thermal ALD of Ir on Ir(100) from Ir(C2H4)2Cp, then H2, doses: 10 Pa for 2 s then 100 Pa for 10 s, with 5 s purges; a mean-field microkinetic model on r²SCAN+rVV10//rev-vdW-DF2 (worse than guessing on published processes) (remark: this model missed its lab check; the model has no sink for the precursor's carbon, so any that stays limits growth; no growth of Ir; that may be false, as this functional puts deposition too far uphill; not yet steady); net Ir deposition per ALD cycle at 100 °C: 0.00 atoms/nm²